Computed values

Bi₃PbSb₆ (R3m) by r²SCAN+rVV10 => net magnetization 0.00 μB per atom
OsPtSb₂Zr₂(101) surface (P2₁/m) by r²SCAN => work function 4.28 eV
Ag3GaAl5 (P3m1), spin-orbit: if heavy by r²SCAN with the coupling to phonons => Sommerfeld constant from r2SCAN with any spin-orbit coupling correction included 9.77 mJ/(mol K²)
BiO₆ScSr₂ (P2₁/c) by HSE06 => BTE-calculated κ_latt in the direction of easiest heat flow at 300 K (DFT-HSE06) 3.90 W m⁻¹ K⁻¹
GeO₄Zn₂ (R3̄) by r²SCAN => formation energy per atom -1.73 eV atom⁻¹
HOSc₂ (I4₁/amd) by r²SCAN => cell volume per atom 11.3 Å³ per atom
OsTeZr (F4̄3m) by r²SCAN+rVV10 => bulk modulus B_0 166 GPa
Al₂C₂Sc (P3̄m1) by GGA-PBEsol => net magnetization 0.00 μB per atom
Ba₆CoIn₂O₁₈Ta₃ (R3̄m) by r²SCAN+rVV10 => modulus of rigidity 57 GPa, Young's modulus (Y) 151 GPa
HfO2 (I41/amd), temperature: 300, grain: 20 by Boltzmann equation in PET-MAD, on a structure that the potential relaxed and DFT didn't => Tr(κ_L)/3 at 300 K (BTE, ML interatomic potential) 13.10 W m⁻¹ K⁻¹, maximum directional lattice thermal conductivity κ_lat at T = 300 K (BTE with MLIP force constants) 15.83 W m⁻¹ K⁻¹, Boltzmann-transport lattice thermal conductivity κ_l along the poorest-conducting direction at 300 K from a machine-learned force field 7.62 W m⁻¹ K⁻¹, lattice thermal conductivity anisotropy ratio κ_max/κ_min at 300 K (BTE, machine-learned potential) 2.08, average isotopically pure lattice thermal conductivity at 300 K (BTE, machine-learning potential) 13.14 W m⁻¹ K⁻¹, mean ratio of phonon linewidth to phonon frequency at 300 K from the Boltzmann equation with MLIP force constants 1.67 %; vs observed: HfO2 (phase not stated): thermal conductivity = 1.1 W/(m K) (298 K)
Be₂Ge₂Ti₃ (Immm) by r²SCAN => density 5.25 g/cm^3, energy relative to competing phases 40 meV/atom, cohesive energy E_c 4.73 eV atom⁻¹, DOS at E_F 0.51 per eV per atom
skutterudite CoFe₃LaSb₁₂ (R3̄) by r²SCAN => bulk modulus B_0 96 GPa
DyHS (P6̄m2) by r²SCAN+rVV10 with independent particles and HSE06's gap, where absorption reaches 1 per μm (remark: by direct transitions alone, 0.63 eV above the indirect gap) => threshold energy hν for an absorption coefficient of 1 per micron 3.04 eV
Ni₂TiZn (Fm3̄m) by Meep, on r²SCAN => WGP ER (λ = 365 nm) 38.4 dB, pass-axis transmittance of the wire grid at 365 nm 66 %
CdMgSb₄ (F222), temperature: 300, mass of: Mg, mass: 112.4 by Boltzmann equation in r²SCAN+rVV10, with Mg's mass set to 112.4 => relative coherence contribution to the lattice thermal conductivity at 300 K (BTE, r2SCAN, one element's mass changed) 8.70 %, relative weight of four-phonon processes in the scattering of heat-conducting phonons at 300 K after changing the mass of one atomic species (r2SCAN Boltzmann transport) 12.9 %, Λ_50 at 300 K (phonon BTE, r2SCAN, mass of one element changed) 60.8 nm, κ_L along a at 300 K (BTE, r2SCAN, one element's mass modified) 1.29 W m⁻¹ K⁻¹, r2SCAN lattice thermal conductivity κ_lat in the b direction at 300 K from the Boltzmann transport equation with one element's mass altered 1.30 W m⁻¹ K⁻¹, κ_L along c at 300 K (r2SCAN BTE, mass of one atomic species changed) 2.21 W m⁻¹ K⁻¹
CsInTe2 (I4/mcm) by r²SCAN+rVV10 => density 5.38 g/cm^3, energy relative to competing phases -71 meV/atom, cohesive energy E_c 3.03 eV atom⁻¹